Calculated properties

LuCu6Ta7O22 in No. 5
functional: r2SCAN+U
rigidity modulus: 85 GPa
Young's modulus: 226 GPa

AgAl(AsO4)F in No. 52
functional: r2SCAN+rVV10
rigidity modulus: 52 GPa
Young's modulus: 133 GPa